First-principles data

DFT-HSE06 gives the Mg–Cl complex (Mg_Al–Cl_O) in alpha-aluminum(III) oxide [R-3c] (charge +1, spin 1/2, about C1 symmetry, nucleus: Al with 6 O at 1.82 to 2.03 Å, 1.86 Å from the atom with the most spin) (remark: this charge is never the stable one; the isotropic part lacks core polarization) a principal ²⁷Al hyperfine value (smallest in size) of -25.6 MHz, a principal ²⁷Al hyperfine value (middle in size) of -28.2 MHz and a principal ²⁷Al hyperfine value (largest in size) of -28.7 MHz.
DFT-HSE06 predicts that the Ti–Sc complex (Ti_Al–Sc_Al) in wurtzite aluminium nitride (charge 0, spin 1/2, about Cs symmetry, nucleus: Al with 4 N at 1.87 to 1.89 Å, 3.23 Å from the atom with the most spin, mean of 2 alike) (remark: the isotropic part lacks core polarization) has a principal ²⁷Al hyperfine value (smallest in size) of 2.65 MHz, a principal ²⁷Al hyperfine value (middle in size) of 3.40 MHz and a principal ²⁷Al hyperfine value (largest in size) of 4.72 MHz.